F-terminated Si(100)-(2×1) (one F per dimer atom), etch step F2(g) → F (on a further Si) + F (on the site's neighbour Si and the site's own Sn), with the surface's Si-Sn (the named bond) parted (the first reaction of F2 near the Sn-Si back bond of (*Si)2SnF2; once the site has reacted with 1 F2; Sn in place of the reacting Si atom), cell area 1.18 nm² by r2SCAN+rVV10 (remark: not checked against measurements) -> binding energy of the reactant to the surface (negative if bound) -0.20 eV, ΔE (separated reactants → product) -5.85 eV